Simulation summary

| formula | space group | functional | remark | formation energy from the elements [eV per atom] |
|---|---|---|---|---|
| tetragonal SnIr₂SrSb | P4/nmm | r2SCAN meta-GGA | - | -0.57 |
| trigonal Mo₃TaTi₂ | P3m1 | GGA-PBEsol | - | -0.09 |
| Ag7Al3 | P-1 | PET-MAD-S 1.6 (machine-learned potential) | - | -0.02 |
| tetragonal ZnRhHfSc | P4mm | HSE06 hybrid DFT | doubtful: it includes the strain energy of another functional's geometry | -0.71 |
| monoclinic ZnBeSi₂As₄ | C2 | PET-MAD-S 1.6 (machine-learned potential) | - | -0.28 |
| tetragonal CuAg₄La₅ | P4/mmm | GGA-PBEsol | - | -0.20 |
| monoclinic Al₄Sc₃YN₈ | Cm | optPBE-vdW | doubtful: it includes the strain energy of another functional's geometry | -1.55 |
| orthorhombic Ta₂Ti₃ZrGe₄ | Amm2 | PET-OMat-S (machine-learned potential) | - | -0.62 |
| monoclinic Ti₂Hf₇Ni₉ | Cm | OFR2 | doubtful: it includes the strain energy of another functional's geometry | -0.40 |
| orthorhombic Au₂Cu₄Co₂Ru | Immm | GGA-PBEsol | - | 0.24 |
| Cd3Hg3SeTe5 | P3m1 | DFT-LDA | doubtful: it includes the strain energy of another functional's geometry | -0.24 |
| monoclinic Pt₄Co₂Cu₃ | C2/m | GGA-PBEsol | - | -0.05 |
| cubic PtCuMo₆ | Pm3̄ | MACE-MPA-0 (machine-learned potential) | - | 0.01 |
| monoclinic Cr₂Cu₂Ba₂Te₅S | Pm | r2SCAN meta-GGA | - | -0.94 |
| monoclinic Pt₁₀GeSi₄ | C2/m | r²SCAN+SOC | doubtful: it includes the strain energy of another functional's geometry | -0.66 |
| rhombohedral NiPtRu₂ | R3m | r2SCAN meta-GGA | - | 0.07 |
| orthorhombic In₆P₄SbAs | C222 | SevenNet-0 (machine-learned potential) | - | -0.18 |
| tetragonal ZrHf₃Pb₂Ba₂O₁₂ | P4̄m2 | GGA-PBEsol | - | -2.97 |
| tetragonal Cu₂AuSiS₄ | I4̄2m | HSE06 hybrid DFT | doubtful: it includes the strain energy of another functional's geometry | -0.38 |
| Ga2Al3AsSb4 | Cm | r²SCAN+D3(BJ)-ATM | - | -0.27 |
| rhombohedral Ag₃TeSe₃F | R3m | GGA-PBEsol | - | -0.24 |
| tetragonal AuCo₂Zr₂ | P4/mbm | r²SCAN+rVV10 | doubtful: it includes the strain energy of another functional's geometry | -0.34 |
| Ba2ZnNSb | P21/m | HSE06 hybrid DFT | - | -0.81 |
| cubic SnNiPtSc | F4̄3m | SOGGA | doubtful: it includes the strain energy of another functional's geometry | -0.77 |
| Nb6WIr | Amm2 | r²SCAN+SOC | - | -0.23 |
| monoclinic AlIn₂As₂Sb | Cm | r2SCAN meta-GGA | - | -0.36 |
| orthorhombic GaBiO₃ | Pnma | SevenNet-0 (machine-learned potential) | - | -1.52 |
| monoclinic Sn₃ZnPd₄La₄ | Pm | rev-vdW-DF2 | doubtful: it includes the strain energy of another functional's geometry | -0.80 |
| trigonal PbSnSc₆S | P3m1 | SCAN | doubtful: it includes the strain energy of another functional's geometry | -0.81 |
| tetragonal PtRuW₂ | I4/mmm | BEEF-vdW | doubtful: it includes the strain energy of another functional's geometry | -0.12 |
| orthorhombic Ag₄CaP₂ | Cmmm | DFT-LDA | - | -0.36 |
| orthorhombic ReMo₂TaSe₈ | Pmm2 | rVV10 | - | -0.50 |